{"compound": "monoclinic ZrO₂", "system": "Ge_Zr–Si_Zr, charge +1, spin 1/2, about C1 symmetry, nucleus: Zr with 7 O at 2.04 to 2.27 Å, 2.25 Å from the atom with the most spin", "method": "r²SCAN on HSE06 geometries", "remark": "the isotropic part lacks core polarization; in a test radical the isotropic part was over 25% off the all-electron value", "b(⁹¹Zr) (axial hf coupling, A∥ = a + 2b) [MHz]": 0.29}